Computed values

YCrO4F (space group C2/m), sulfur-on-oxygen substitution (site 1 of 3), 1 in 16 by DFT (PBEsol) => substitution energy E_sub 2.92 eV